compound; system; method; remark; thermochemical threshold at 0 K [eV]
loss of Cl⁻ from MoFCl4 on gas-phase electron attachment to leave neutral MoFCl3; -; ωB97M-V//ωB97X-D3(BJ); not checked against measurements; -1.66
the gas-phase ion-pair formation e⁻ + ZnMe(OSiMe3) → Zn(OSiMe3)⁺ (rearranged) + CH3⁻ + e⁻; -; ωB97M-V//ωB97X-D3(BJ); not checked against measurements; 9.26
dissociative ionization of gaseous HCOCl into CHCl + O⁺ + 2 e⁻ by electron impact; -; PBE0-D3(BJ)//ωB97X-D3(BJ); "not checked against measurements; a ground state's spin is unsure"; 21.67
NH⁻ + N dissociation channel of electron attachment to an isolated N2H molecule; parent molecule: diazenyl radical; r2SCAN-D4//ωB97X-D3(BJ); "not checked against measurements; the neutral has a lower form"; 5.60
gas-phase dissociative ionization e⁻ + Si(allyl)F3 → SiF3 + allyl⁺ + 2 e⁻; -; B2GP-PLYP-D3(BJ)//ωB97X-D3(BJ); not checked against measurements; 11.54
COF2⁻ + H dissociation channel of electron attachment to an isolated CHF2O molecule; parent molecule: difluoromethoxy radical; PBE0-D3(BJ)//ωB97X-D3(BJ); not checked against measurements; 0.18
the gas-phase dissociative ionization e⁻ + GeF(NH2)3 → GeF(NH2)2⁺ + NH2 + 2 e⁻; -; CCSD(T)//ωB97X-D3(BJ); not checked against measurements; 10.94
dissociative ionization of gas-phase YHCl2 by electron impact to give YHCl⁺ + Cl + 2e⁻; -; B2GP-PLYP-D3(BJ)//ωB97X-D3(BJ); not checked against measurements; 11.74
the gas-phase dissociative electron attachment e⁻ + PCl2(SMe) → PCl(SMe)⁻ + Cl; -; CCSD(T)//ωB97X-D3(BJ); not checked against measurements; 1.45
gas-phase ion-pair formation e⁻ + AlCl3(NHMe2) → AlCl3⁻ + HNMe2⁺ + e⁻; -; r2SCAN-D4//ωB97X-D3(BJ); not checked against measurements; 8.32
gas-phase dissociative electron attachment e⁻ + BCl2(OMe) → BCl2⁻ + OCH3; -; B2GP-PLYP-D3(BJ)//ωB97X-D3(BJ); not checked against measurements; 4.57
dissociative ionization of gaseous SiOCl2 into SiCl2 + O⁺ + 2 e⁻ by electron impact; -; ωB97M-V//ωB97X-D3(BJ); not checked against measurements; 19.14
the gas-phase dissociative electron attachment e⁻ + TiO(OH) → TiO⁻ + OH; -; ωB97M-V//ωB97X-D3(BJ); not checked against measurements; 3.47
Cl⁻ + NbOCl2⁺ ion-pair channel of gas-phase NbOCl3 under electron impact; -; B2GP-PLYP-D3(BJ)//ωB97X-D3(BJ); not checked against measurements; 9.58
gas-phase ion-pair formation e⁻ + Si(NEtMe)(OMe)3 → Si(OMe)3⁻ + NEtMe⁺ (rearranged) + e⁻; -; r2SCAN-D4//ωB97X-D3(BJ); not checked against measurements; 8.12
gas-phase dissociative electron attachment e⁻ + SiH2(OEt)2 → SiH(OEt)2⁻ + H; -; ωB97M-V//ωB97X-D3(BJ); not checked against measurements; 2.66
gas-phase dissociative ionization e⁻ + SH(NEtMe) → S(NEtMe)⁺ + H + 2 e⁻; -; ωB97M-V//ωB97X-D3(BJ); not checked against measurements; 10.47
gas-phase dissociative ionization e⁻ + GaCl(NMe2)2 → GaCl(NMe2) + NMe2⁺ + 2 e⁻; -; B2GP-PLYP-D3(BJ)//ωB97X-D3(BJ); "not checked against measurements; a ground state's spin is unsure; the ion is taken intact, though it has a lower isomer"; 11.97
gas-phase DEA channel Al(O2CH)2 + e⁻ → Al(O2CH)⁻ (rearranged) + O2CH; -; r2SCAN-D4//ωB97X-D3(BJ); not checked against measurements; 3.64
Cl⁻ + SnCl2(O2CH)⁺ ion-pair channel of gas-phase SnCl3(O2CH) under electron impact; -; PBE0-D3(BJ)//ωB97X-D3(BJ); not checked against measurements; 7.86
H⁻ + HCS⁺ ion-pair channel of gas-phase H2CS under electron impact; -; ωB97M-V//ωB97X-D3(BJ); not checked against measurements; 10.73
dissociative ionization of gas-phase TaOF2 by electron impact to give TaF2⁺ + O + 2e⁻; -; CCSD(T)//ωB97X-D3(BJ); not checked against measurements; 16.13
gas-phase DEA channel BBr3(py) + e⁻ → Br⁻ + BBr2(py); py: pyridine; PBE0-D3(BJ)//ωB97X-D3(BJ); not checked against measurements; -0.35
electron-induced cleavage of a free W(NH2)2 molecule into neutral W(NH2), the NH2⁺ fragment ion and 2 outgoing electrons; -; r2SCAN-D4//ωB97X-D3(BJ); "not checked against measurements; a ground state's spin is unsure"; 15.28